Relaxed structures from a DFT study of these cases:
- an N vacancy with added H near the interface of Si3N4 on the polar faces of GaN
- an N vacancy near the interface of Si3N4 on the polar faces of GaN

They can include metastable forms and reference structures, such as a clean host or a free molecule. Learned potentials proposed many of the starting structures, and made any amorphous part.

A periodic cell (Ga75H22N145Si50, charge +1, net moment 1 μB), relaxed in HSE06:
292
Lattice="11.4786 0 0 -0.4415 11.4701 0 -0.2932 -0.2245 23.9293" pbc="T T T"
H 7.197 10.322 0.027
N 10.162 1.226 0.441
N 0.032 6.625 0.539
N 9.187 4.401 0.684
N 6.99 1.969 0.812
N 3.84 2.714 0.84
N 0.763 3.561 0.834
N 6.128 4.981 0.755
N 2.163 8.861 0.838
N 10.535 9.635 0.788
N 4.308 11.091 0.787
N 1.684 0.434 0.857
N 3.054 5.78 0.875
N 8.301 7.358 0.924
N 5.26 8.08 0.897
N 7.409 10.406 1.009
Ga 8.734 2.502 1.252
Ga 10.13 7.841 1.348
Ga 9.224 10.97 1.313
Ga 0.4 1.68 1.364
Ga 5.691 3.177 1.413
Ga 10.952 4.874 1.415
Ga 4.749 6.264 1.415
Ga 1.781 7.034 1.368
Ga 0.835 10.184 1.393
Ga 6.529 0.28 1.463
Ga 3.372 0.903 1.459
Ga 2.581 4.088 1.464
Ga 7.843 5.563 1.451
Ga 3.913 9.339 1.498
Ga 6.994 8.617 1.56
N 0.343 1.756 3.336
N 8.785 2.521 3.268
N 10.957 4.845 3.334
N 10.094 7.855 3.309
N 9.205 10.949 3.292
N 6.522 0.211 3.409
N 3.465 0.962 3.406
N 5.644 3.276 3.37
N 2.56 4.016 3.405
N 7.863 5.561 3.374
N 4.805 6.329 3.386
N 1.682 7.101 3.351
N 3.899 9.376 3.414
N 0.802 10.134 3.365
N 6.99 8.623 3.463
Ga 1.669 0.465 3.977
Ga 10.075 1.251 3.98
Ga 7.001 2.013 3.958
Ga 3.89 2.751 4.024
Ga 0.792 3.527 3.991
Ga 9.2 4.284 3.978
Ga 6.091 5.046 4.022
Ga 3.014 5.821 3.981
Ga -0.062 6.614 4.011
Ga 8.337 7.346 4.013
Ga 2.111 8.873 4.018
Ga 10.514 9.658 3.967
Ga 7.441 10.437 4.004
Ga 5.217 8.095 4.06
Ga 4.332 11.169 4.054
N 10.066 1.249 5.941
N 6.987 2.012 5.932
N 0.792 3.544 5.946
N 9.196 4.301 5.933
N 10.501 9.666 5.928
N 1.667 0.483 5.95
N 3.885 2.772 5.974
N 6.094 5.058 5.967
N 3.005 5.832 5.951
N -0.083 6.606 5.959
N 8.318 7.363 5.955
N 5.206 8.116 5.996
N 2.113 8.895 5.966
N 7.427 10.431 5.955
N 4.325 11.179 5.995
Ga 6.539 0.233 6.59
Ga 3.432 0.992 6.597
Ga 0.353 1.764 6.588
Ga 8.741 2.521 6.577
Ga 5.654 3.27 6.59
Ga 2.559 4.052 6.594
Ga 10.96 4.818 6.586
Ga 7.862 5.575 6.565
Ga 4.763 6.324 6.608
Ga 1.693 7.11 6.593
Ga 10.078 7.893 6.587
Ga 6.981 8.644 6.577
Ga 3.875 9.393 6.609
Ga 0.786 10.171 6.59
Ga 9.188 10.938 6.586
N 8.731 2.535 8.535
N 5.644 3.273 8.548
N 10.967 4.833 8.544
N 7.851 5.593 8.508
N 1.692 7.127 8.543
N 10.072 7.918 8.537
N 6.963 8.652 8.529
N 9.17 10.948 8.544
N 6.519 0.229 8.555
N 3.431 1.005 8.55
N 0.349 1.782 8.555
N 2.557 4.061 8.56
N 4.761 6.324 8.566
N 3.864 9.391 8.556
N 0.778 10.178 8.559
Ga 9.183 4.336 9.125
Ga -0.077 6.641 9.143
Ga 8.301 7.379 9.126
Ga 1.671 0.494 9.184
Ga 10.059 1.262 9.16
Ga 6.968 2.011 9.177
Ga 3.873 2.785 9.203
Ga 0.809 3.557 9.217
Ga 6.102 5.05 9.165
Ga 2.984 5.842 9.212
Ga 5.2 8.119 9.157
Ga 2.1 8.906 9.207
Ga 10.493 9.702 9.214
Ga 7.406 10.426 9.174
Ga 4.293 11.178 9.163
N 8.303 7.397 11.05
N 1.666 0.517 11.128
N 10.041 1.277 11.112
N 9.185 4.379 11.058
N 6.111 5.02 11.13
N -0.075 6.687 11.076
N 5.195 8.097 11.114
N 4.249 11.138 11.109
N 6.974 1.995 11.155
N 3.871 2.795 11.169
N 0.809 3.584 11.224
N 2.967 5.865 11.174
N 2.088 8.922 11.189
N 10.454 9.76 11.216
N 7.378 10.423 11.15
Ga 10.949 4.916 11.649
Ga 6.443 0.195 11.713
Ga 8.758 2.598 11.675
Ga 7.851 5.642 11.731
Ga 4.767 6.292 11.722
Ga 10.053 7.931 11.722
Ga 6.965 8.615 11.715
Ga 3.423 0.991 11.802
Ga 0.332 1.767 11.77
Ga 5.643 3.242 11.761
Ga 1.65 7.147 11.839
Ga 3.875 9.342 11.758
Ga 9.085 11.028 11.799
Ga 2.587 4.096 11.916
Ga 0.776 10.234 11.855
H 0.293 1.551 13.338
H 3.52 1.032 13.394
N 8.999 2.943 13.531
N 6.113 0.042 13.565
N 10.833 5.228 13.607
N 4.984 6.132 13.626
N 9.973 7.835 13.628
N 6.964 8.282 13.614
N 8.101 5.759 13.657
N 2.956 4.279 13.809
N 1.367 7.316 13.781
N 3.99 8.749 13.837
N 9.042 -0.029 13.902
N 5.592 3.133 13.892
H 0.035 4.578 14.012
H 6.563 3.409 14.078
Si 9.191 4.561 14.088
Si 8.389 7.409 14.163
Si 5.472 7.632 14.228
H 4.257 9.673 14.206
Si -0.237 6.882 14.283
H 0.448 2.701 14.376
Si 4.558 4.659 14.365
H 9.339 10.909 14.393
H 1.696 1.078 14.477
Si 5.705 1.364 14.631
Si 6.984 11.157 14.613
Si 8.896 1.689 14.669
Si 2.402 8.328 14.707
N 0.61 3.332 15.162
Si 1.091 10.284 15.244
N 7.337 1.362 15.293
Si 2.215 3.89 15.286
N 1.707 0.617 15.386
N 9.258 4.247 15.745
N 10.846 10.483 15.659
N 10.189 1.748 15.835
N 3.394 2.685 15.84
N 4.751 0.435 15.933
N 5.717 7.635 15.931
N 8.491 7.838 15.873
N 6.638 10.16 15.934
N -0.371 6.78 16.029
N 4.696 4.813 16.094
Si -0.084 0.656 16.228
Si 10.671 3.385 16.174
Si 3.161 1.114 16.321
N 2.847 7.937 16.34
H 9.096 5.013 16.386
N 1.966 5.224 16.415
Si 7.071 8.571 16.455
Si 9.826 7.562 16.918
Si 4.552 3.324 16.986
Si 4.453 7.88 16.996
N 1.43 10.092 17.019
Si 5.349 10.835 16.957
H 6.46 2.059 17.1
Si 3.459 5.382 17.231
Si 0.507 5.722 17.165
Si -0.242 10.135 17.337
N -0.378 4.17 17.607
N 4.318 9.546 17.564
N 5.705 2.339 17.727
Si 2.599 9.134 17.709
H 6.848 6.02 17.845
N -0.128 0.267 17.944
N 2.575 1.322 17.899
N 10.374 8.877 17.956
N 9.433 6.399 18.101
N 6.882 0.109 18.199
N 3.506 3.968 18.197
N 4.147 6.635 18.161
N 7.113 8.751 18.167
H 2.158 0.541 18.377
N 0.64 6.711 18.603
H 8.738 2.112 18.72
Si 7.959 5.959 18.808
Si 2.7 2.693 18.936
Si 7.4 10.342 18.901
Si 10.086 3.86 19.045
N 9.686 2.176 19.074
Si 5.904 1.257 19.175
N 8.383 4.392 19.348
Si 10.396 0.659 19.401
Si 10.6 6.482 19.391
N 2.162 8.799 19.397
N 9.02 10.647 19.486
Si 6.535 8.101 19.74
Si 10.141 9.267 19.652
Si 4.321 6.235 19.875
N 5 -0.117 19.961
N 1.35 2.995 19.977
Si 1.634 7.218 19.97
N 3.889 2.228 20.064
N 10.964 4.937 20.072
N 5.46 4.859 20.191
N 2.599 5.819 20.294
N 7.527 6.828 20.253
N 9.921 7.745 20.326
N 4.932 7.897 20.306
N 6.675 9.729 20.333
N 6.436 2.444 20.38
N 2.166 0.29 20.502
Si 7.137 4.016 20.452
Si 1.156 4.622 20.625
N 0.003 9.867 20.595
Si 1.749 10.031 20.616
Si 3.801 0.69 20.808
Si 4.927 3.318 20.762
Si 4.812 9.709 20.829
N 11.014 0.915 21.12
Si 1.155 1.571 21.06
H -0.358 10.688 21.097
Si 8.718 7.342 21.479
H 0.174 8.188 21.504
N 0.717 7.328 21.557
N 3.167 9.87 21.699
Si 7.292 10.067 21.933
N 8.394 0.255 22.143
N 7.374 4.284 22.181
N 0.789 4.802 22.326
N 8.227 8.714 22.326
N 4.518 3.607 22.404
N 9.565 5.995 22.356
N 5.557 10.134 22.416
H 7.587 0.802 22.46
N 4.093 0.925 22.475
Si 9.821 1.239 22.508
N 1.686 2.276 22.542
N 10.131 3.01 22.519
H 5.486 6.096 22.548
Si -0.152 6.206 22.655
Si 8.979 4.374 22.843
Si 5.788 4.704 22.936
Si 0.386 3.328 23.046
Si 4.078 10.82 22.975
Si 3.434 2.387 23.054
H 1.93 8.638 23.748
H 10.172 9.393 23.698
H 7.957 7.3 23.845
H 5.004 7.91 23.809

A periodic cell (Ga75H22N145Si50), relaxed in HSE06:
292
Lattice="11.4786 0 0 -0.4415 11.4701 0 -0.2932 -0.2245 23.9293" pbc="T T T"
H 7.201 10.342 0.027
N 10.153 1.251 0.482
N 0.031 6.636 0.533
N 9.182 4.428 0.681
N 6.124 4.993 0.746
N 6.993 1.983 0.831
N 3.845 2.725 0.841
N 0.762 3.574 0.843
N 2.16 8.871 0.836
N 10.53 9.651 0.788
N 4.309 11.102 0.786
N 1.681 0.446 0.883
N 3.051 5.787 0.889
N 8.298 7.372 0.91
N 5.257 8.09 0.894
N 7.408 10.418 1.012
Ga 8.738 2.522 1.252
Ga 10.129 7.849 1.33
Ga 9.22 10.984 1.317
Ga 0.398 1.697 1.371
Ga 5.689 3.192 1.405
Ga 10.95 4.889 1.405
Ga 7.837 5.578 1.439
Ga 4.75 6.272 1.403
Ga 1.773 7.041 1.358
Ga 0.831 10.192 1.388
Ga 6.526 0.289 1.457
Ga 3.377 0.914 1.45
Ga 2.579 4.091 1.459
Ga 6.993 8.628 1.546
Ga 3.911 9.35 1.489
N 0.34 1.759 3.349
N 8.783 2.526 3.276
N 10.954 4.847 3.333
N 10.091 7.857 3.304
N 9.203 10.95 3.301
N 6.52 0.212 3.41
N 3.465 0.963 3.408
N 5.641 3.28 3.371
N 2.557 4.015 3.408
N 7.86 5.564 3.369
N 4.804 6.33 3.382
N 1.678 7.102 3.35
N 3.896 9.376 3.412
N 0.798 10.133 3.368
N 6.987 8.624 3.455
Ga 6.999 2.015 3.95
Ga 1.668 0.465 3.97
Ga 10.071 1.253 3.981
Ga 3.889 2.752 4.02
Ga 0.788 3.53 3.989
Ga 9.197 4.288 3.974
Ga 6.09 5.048 4.015
Ga 3.012 5.821 3.969
Ga -0.067 6.615 4.005
Ga 8.334 7.347 4.004
Ga 2.108 8.872 4.013
Ga 10.511 9.655 3.965
Ga 7.437 10.436 3.998
Ga 4.33 11.169 4.048
Ga 5.216 8.094 4.051
N 10.062 1.24 5.948
N 6.985 2.003 5.929
N 9.193 4.293 5.935
N 3.002 5.823 5.946
N 10.498 9.656 5.931
N 1.664 0.474 5.955
N 3.882 2.764 5.977
N 0.786 3.534 5.95
N 6.093 5.051 5.963
N -0.086 6.596 5.958
N 8.315 7.354 5.951
N 5.205 8.104 5.991
N 2.109 8.885 5.966
N 7.423 10.419 5.953
N 4.322 11.169 5.994
Ga 6.538 0.223 6.583
Ga 3.43 0.982 6.593
Ga 0.347 1.754 6.588
Ga 8.737 2.512 6.577
Ga 5.655 3.264 6.583
Ga 2.554 4.045 6.588
Ga 10.956 4.808 6.586
Ga 7.859 5.567 6.564
Ga 4.761 6.313 6.606
Ga 1.69 7.097 6.589
Ga 10.074 7.88 6.585
Ga 6.978 8.632 6.576
Ga 3.874 9.38 6.6
Ga 0.782 10.16 6.59
Ga 9.181 10.926 6.583
N 6.519 0.209 8.548
N 8.727 2.515 8.541
N 5.646 3.259 8.539
N 10.965 4.811 8.548
N 7.85 5.572 8.506
N 1.689 7.104 8.54
N 10.069 7.894 8.536
N 6.961 8.629 8.528
N 3.864 9.366 8.543
N 9.159 10.928 8.542
N 3.43 0.988 8.553
N 0.339 1.76 8.57
N 2.546 4.044 8.557
N 4.758 6.3 8.565
N 0.773 10.161 8.567
Ga 9.18 4.318 9.133
Ga -0.078 6.618 9.149
Ga 8.298 7.355 9.132
Ga 1.672 0.476 9.173
Ga 10.041 1.234 9.163
Ga 6.959 1.99 9.178
Ga 3.877 2.78 9.188
Ga 0.804 3.54 9.215
Ga 6.104 5.033 9.175
Ga 2.982 5.821 9.22
Ga 5.197 8.095 9.159
Ga 2.105 8.88 9.201
Ga 10.476 9.677 9.212
Ga 7.397 10.402 9.182
Ga 4.298 11.148 9.15
N 1.668 0.498 11.147
N 10.024 1.235 11.138
N 6.962 1.965 11.147
N 3.875 2.793 11.139
N 9.19 4.349 11.06
N 6.119 4.997 11.135
N -0.072 6.645 11.08
N 8.302 7.363 11.052
N 5.187 8.062 11.109
N 4.251 11.097 11.089
N 2.96 5.824 11.179
N 2.09 8.892 11.169
N 10.432 9.728 11.195
N 7.364 10.387 11.152
N 0.8 3.531 11.26
Ga 6.436 0.166 11.73
Ga 3.462 0.986 11.728
Ga 0.309 1.723 11.678
Ga 8.732 2.578 11.689
Ga 10.944 4.883 11.678
Ga 4.764 6.259 11.736
Ga 10.053 7.893 11.727
Ga 6.957 8.573 11.727
Ga 5.644 3.222 11.784
Ga 7.858 5.611 11.763
Ga 3.875 9.304 11.778
Ga 0.757 10.178 11.783
Ga 2.587 4.06 11.948
Ga 1.654 7.118 11.851
Ga 9.057 10.977 11.853
H 3.733 1.107 13.287
H 0.762 10.293 13.364
H 0.115 1.162 13.502
N 8.961 2.914 13.525
N 6.097 0.021 13.572
N 10.892 5.136 13.643
N 4.946 6.091 13.634
N 9.996 7.767 13.62
N 6.962 8.205 13.608
N 8.144 5.712 13.679
N 2.913 4.183 13.835
N 1.385 7.289 13.771
N 3.993 8.723 13.833
N 9.015 -0.077 13.882
N 5.589 3.124 13.872
H 0.08 4.45 14.005
H 6.554 3.413 14.068
Si 9.222 4.502 14.123
H 2.611 0.822 14.176
Si 8.406 7.371 14.183
Si 5.463 7.587 14.246
H 4.274 9.638 14.213
Si -0.202 6.831 14.296
Si 4.517 4.615 14.38
H 9.326 10.932 14.43
Si 6.969 11.143 14.626
Si 5.683 1.346 14.658
Si 8.867 1.674 14.693
Si 2.382 8.33 14.727
N 2.113 0.535 15.023
Si 0.261 1.135 15.107
N 7.312 1.347 15.296
N 0.696 2.876 15.332
Si 2.2 3.692 15.325
Si 1.203 10.306 15.254
N -0.445 10.874 15.545
N 10.162 1.648 15.774
N 3.513 2.615 15.835
N 9.336 4.2 15.769
N 5.704 7.626 15.946
N 8.513 7.859 15.862
N 6.644 10.137 15.937
N 4.804 0.392 15.975
N -0.356 6.768 16.021
N 4.689 4.806 16.093
Si 10.689 3.221 16.232
Si 3.206 1.041 16.347
H 9.234 4.995 16.389
N 1.922 5.122 16.372
N 2.816 7.941 16.356
Si 7.077 8.555 16.462
Si 9.895 7.67 16.903
Si 4.579 3.322 17.006
Si 4.421 7.875 17.01
N 1.465 10.229 16.996
Si 5.372 10.806 16.985
H 6.492 2.061 17.116
Si 3.417 5.354 17.2
Si 0.483 5.668 17.156
Si -0.255 10.552 17.281
N 11.085 4.124 17.632
N 4.312 9.532 17.579
N 5.737 2.345 17.741
Si 2.561 9.193 17.701
H 6.876 6.054 17.833
N 10.431 9.088 17.798
N 2.488 1.341 17.855
N 9.469 6.474 18.065
N 4.111 6.606 18.144
N 6.887 0.093 18.215
H 1.682 0.765 18.18
N 3.5 3.958 18.191
N 7.117 8.753 18.17
N 0.073 0.274 18.411
N 0.659 6.716 18.562
Si 8.005 6.01 18.779
Si 2.678 2.673 18.917
Si 7.417 10.341 18.922
Si 10.089 3.851 19.071
Si 5.919 1.261 19.177
N 9.664 2.187 19.221
H 8.661 2.165 19.349
N 8.397 4.441 19.342
Si 10.624 6.516 19.364
N 2.139 8.824 19.389
Si 10.402 0.657 19.533
Si 10.237 9.367 19.551
N 8.99 10.651 19.558
Si 6.533 8.1 19.733
Si 4.305 6.233 19.852
Si 1.636 7.229 19.944
N 5.016 -0.11 19.978
N 3.912 2.224 20.026
N 1.361 2.992 20.007
N 10.975 4.971 20.064
N 5.458 4.872 20.186
N 7.555 6.851 20.242
N 9.948 7.821 20.235
N 2.595 5.823 20.289
N 4.928 7.885 20.291
N 6.657 9.721 20.341
N 6.463 2.471 20.373
Si 7.131 4.075 20.432
N 2.182 0.3 20.556
Si 1.161 4.629 20.62
Si 1.744 10.049 20.633
Si 4.936 3.319 20.742
N 0.026 9.824 20.719
Si 3.809 0.704 20.804
Si 4.822 9.71 20.833
Si 1.151 1.557 21.09
H -0.346 10.635 21.224
N 11.017 0.894 21.263
Si 8.768 7.407 21.423
N 0.717 7.328 21.535
H 0.2 8.215 21.481
N 3.184 9.865 21.708
Si 7.312 10.08 21.923
N 8.39 0.276 22.18
N 7.375 4.322 22.174
N 0.795 4.812 22.327
N 9.579 6.036 22.332
N 8.255 8.735 22.326
N 4.524 3.613 22.39
N 5.574 10.135 22.431
H 7.576 0.812 22.492
N 4.117 0.941 22.478
Si 9.826 1.255 22.548
N 10.127 3.038 22.546
H 5.465 6.113 22.547
N 1.698 2.29 22.565
Si -0.145 6.222 22.624
Si 8.984 4.414 22.827
Si 5.785 4.72 22.916
Si 3.439 2.397 23.047
Si 0.39 3.342 23.046
Si 4.09 10.827 22.963
H 1.926 8.652 23.746
H 10.163 9.409 23.697
H 7.961 7.316 23.829
H 5.001 7.924 23.805

A periodic cell (Ga75H21N146Si50), relaxed in r2SCAN:
292
Lattice="11.4786 0 0 -0.4415 11.4701 0 -0.2932 -0.2245 23.9293" pbc="T T T"
H 7.192 10.342 0.023
N 10.158 1.258 0.473
N 0.042 6.645 0.543
N 9.193 4.437 0.682
N 6.996 1.986 0.814
N 3.853 2.727 0.849
N 6.135 4.996 0.761
N 2.164 8.87 0.832
N 10.533 9.653 0.782
N 4.313 11.102 0.788
N 1.684 0.447 0.863
N 0.769 3.58 0.85
N 3.057 5.786 0.877
N 8.301 7.372 0.908
N 5.258 8.089 0.89
N 7.409 10.421 1.009
Ga 8.74 2.526 1.245
Ga 10.132 7.851 1.327
Ga 9.222 10.988 1.308
Ga 3.378 0.913 1.448
Ga 0.402 1.698 1.367
Ga 5.695 3.192 1.41
Ga 10.956 4.894 1.414
Ga 7.846 5.579 1.45
Ga 4.754 6.271 1.408
Ga 1.782 7.041 1.364
Ga 0.833 10.194 1.379
Ga 6.528 0.294 1.455
Ga 2.586 4.092 1.465
Ga 6.994 8.628 1.54
Ga 3.913 9.351 1.486
N 0.337 1.752 3.347
N 8.777 2.521 3.274
N 10.952 4.841 3.341
N 10.086 7.852 3.302
N 9.198 10.945 3.296
N 6.514 0.209 3.409
N 3.458 0.957 3.408
N 5.638 3.272 3.376
N 2.555 4.01 3.413
N 7.856 5.559 3.377
N 4.799 6.323 3.386
N 1.678 7.095 3.355
N 3.892 9.37 3.411
N 0.795 10.128 3.362
N 6.982 8.618 3.451
Ga 1.662 0.457 3.973
Ga 10.066 1.247 3.978
Ga 6.994 2.009 3.958
Ga 3.885 2.744 4.025
Ga 0.786 3.522 3.993
Ga 9.193 4.28 3.978
Ga 6.084 5.039 4.022
Ga 3.009 5.813 3.981
Ga -0.07 6.611 4.008
Ga 8.33 7.342 4.005
Ga 2.103 8.866 4.013
Ga 10.506 9.65 3.96
Ga 7.431 10.431 3.994
Ga 4.324 11.162 4.048
Ga 5.211 8.087 4.051
N 10.048 1.229 5.947
N 6.968 1.991 5.937
N 9.181 4.279 5.938
N 10.485 9.643 5.928
N 1.65 0.461 5.959
N 3.869 2.748 5.983
N 0.778 3.52 5.957
N 6.079 5.034 5.971
N 2.991 5.805 5.956
N -0.096 6.584 5.96
N 8.303 7.341 5.951
N 5.191 8.091 5.991
N 2.097 8.872 5.968
N 7.407 10.408 5.951
N 4.306 11.157 5.995
Ga 6.52 0.209 6.589
Ga 3.415 0.968 6.601
Ga 0.333 1.74 6.591
Ga 8.721 2.499 6.582
Ga 5.636 3.247 6.601
Ga 2.546 4.026 6.603
Ga 10.944 4.795 6.587
Ga 7.846 5.553 6.565
Ga 4.749 6.299 6.611
Ga 1.679 7.083 6.594
Ga 10.061 7.867 6.585
Ga 6.965 8.618 6.574
Ga 3.862 9.368 6.604
Ga 0.768 10.145 6.591
Ga 9.166 10.914 6.579
N 8.7 2.498 8.544
N 10.947 4.792 8.549
N 7.829 5.552 8.506
N 1.675 7.081 8.546
N 10.052 7.873 8.535
N 6.942 8.608 8.524
N 3.847 9.348 8.548
N 9.136 10.911 8.538
N 6.489 0.187 8.555
N 3.403 0.965 8.562
N 0.315 1.741 8.575
N 5.613 3.233 8.562
N 2.534 4.014 8.578
N 4.738 6.28 8.569
N 0.753 10.138 8.57
Ga 9.158 4.301 9.134
Ga 8.278 7.335 9.131
Ga 1.645 0.453 9.178
Ga 10.013 1.216 9.162
Ga 6.933 1.965 9.194
Ga 3.85 2.74 9.234
Ga 0.783 3.521 9.219
Ga 6.083 5.011 9.182
Ga 2.966 5.795 9.229
Ga -0.095 6.599 9.15
Ga 5.18 8.073 9.161
Ga 2.088 8.858 9.205
Ga 10.45 9.659 9.207
Ga 7.373 10.381 9.178
Ga 4.266 11.129 9.166
N 8.282 7.34 11.049
N 9.984 1.219 11.135
N 9.164 4.332 11.059
N 6.094 4.969 11.137
N -0.087 6.623 11.08
N 5.169 8.034 11.108
N 7.331 10.363 11.139
N 4.197 11.073 11.11
N 1.616 0.461 11.156
N 6.928 1.929 11.162
N 3.831 2.713 11.208
N 2.942 5.787 11.192
N 2.07 8.866 11.173
N 10.396 9.707 11.19
N 0.773 3.511 11.265
Ga 6.398 0.125 11.741
Ga 0.267 1.707 11.666
Ga 8.694 2.564 11.692
Ga 10.917 4.865 11.681
Ga 4.747 6.233 11.746
Ga 10.033 7.87 11.72
Ga 6.937 8.553 11.727
Ga 3.387 0.899 11.795
Ga 5.618 3.196 11.809
Ga 7.831 5.592 11.767
Ga 3.861 9.27 11.796
Ga 0.718 10.138 11.771
Ga 9.015 10.96 11.85
Ga 1.642 7.091 11.855
Ga 2.553 4.032 11.97
H 0.75 10.249 13.352
H 0.066 1.222 13.458
N 8.909 2.92 13.525
N 10.878 5.12 13.646
N 4.917 6.072 13.644
N 10.008 7.765 13.615
N 6.958 8.191 13.605
N 5.555 11.314 13.557
N 8.136 5.72 13.677
N 3.494 1.081 13.805
H 3.279 2.088 13.822
N 5.513 3.102 13.827
N 1.399 7.264 13.775
N 4.005 8.688 13.826
N 8.949 -0.089 13.859
N 2.894 4.099 13.87
H 0.075 4.437 14.001
H 6.486 3.284 14.088
Si 9.192 4.498 14.131
Si 8.412 7.376 14.177
H 4.302 9.617 14.172
Si -0.193 6.819 14.29
Si 5.466 7.562 14.251
Si 4.519 4.578 14.379
H 9.246 10.908 14.4
Si 5.364 1.168 14.58
Si 6.89 11.126 14.61
N 2.469 0.552 14.748
Si 8.729 1.676 14.679
Si 2.398 8.324 14.717
Si 0.131 1.214 15.037
Si 1.379 10.413 15.073
N 7.156 1.324 15.189
N 0.667 2.853 15.374
Si 2.199 3.642 15.392
N -0.241 11.01 15.485
N 10.06 1.662 15.745
N 9.299 4.22 15.786
N 3.487 2.564 15.942
N 8.539 7.876 15.852
N -0.333 6.76 16.011
N 5.718 7.613 15.95
N 6.663 10.132 15.951
N 4.787 0.307 16.077
N 4.701 4.768 16.091
Si 10.629 3.222 16.261
Si 3.172 0.93 16.421
H 9.219 5.036 16.383
N 1.941 5.105 16.391
N 2.824 7.992 16.363
Si 7.096 8.553 16.463
Si 9.938 7.696 16.88
N 1.662 10.432 16.901
Si 4.593 3.29 17.032
Si 4.436 7.867 17.02
Si 5.409 10.789 17.023
H 6.462 2.008 17.058
Si 3.451 5.335 17.208
Si 0.504 5.669 17.155
Si -0.113 10.621 17.228
N 11.08 4.132 17.635
N 4.383 9.499 17.642
N 5.778 2.333 17.748
N 10.561 9.133 17.729
Si 2.627 9.267 17.678
H 6.897 6.058 17.83
N 2.471 1.378 17.911
N 9.487 6.514 18.053
N 4.128 6.6 18.141
N 6.952 0.092 18.225
N 3.542 3.976 18.228
N 7.165 8.746 18.172
H 1.683 0.807 18.277
N 0.113 0.287 18.395
N 0.681 6.724 18.554
Si 8.028 6.029 18.772
Si 2.681 2.716 18.945
Si 7.468 10.333 18.923
Si 10.103 3.863 19.084
Si 5.995 1.261 19.173
N 9.684 2.19 19.197
H 8.676 2.156 19.296
N 8.415 4.457 19.338
N 2.133 8.873 19.348
Si 10.643 6.536 19.353
Si 10.435 0.666 19.515
Si 10.303 9.394 19.508
N 9.041 10.652 19.532
Si 6.557 8.107 19.736
Si 4.323 6.242 19.855
Si 1.659 7.261 19.928
N 5.041 -0.074 19.972
N 1.345 3.021 20.016
N 3.882 2.276 20.084
N 10.982 4.998 20.068
N 5.481 4.889 20.191
N 7.586 6.866 20.245
N 9.978 7.857 20.204
N 2.611 5.852 20.296
N 4.95 7.892 20.291
N 6.687 9.731 20.34
N 6.481 2.484 20.38
Si 7.151 4.091 20.433
N 2.205 0.323 20.571
Si 1.168 4.655 20.631
Si 1.768 10.077 20.629
N 0.055 9.845 20.712
Si 3.834 0.74 20.805
Si 4.952 3.341 20.754
Si 4.845 9.724 20.826
Si 1.167 1.578 21.099
H -0.334 10.639 21.232
N 11.033 0.91 21.252
Si 8.806 7.44 21.413
N 0.741 7.358 21.54
H 0.224 8.248 21.49
N 3.205 9.865 21.699
Si 7.332 10.1 21.925
N 8.398 0.304 22.152
N 7.396 4.34 22.178
N 0.811 4.836 22.338
N 9.603 6.066 22.33
N 8.296 8.767 22.324
N 4.55 3.632 22.408
N 5.593 10.147 22.43
H 7.58 0.844 22.455
N 4.141 0.951 22.486
Si 9.836 1.275 22.533
N 10.145 3.059 22.538
N 1.715 2.308 22.574
H 5.495 6.133 22.567
Si -0.121 6.251 22.633
Si 9.002 4.438 22.826
Si 5.807 4.737 22.932
Si 4.104 10.832 22.963
Si 3.46 2.409 23.053
Si 0.408 3.362 23.052
H 1.928 8.643 23.739
H 10.157 9.408 23.689
H 7.962 7.301 23.823
H 4.997 7.917 23.799
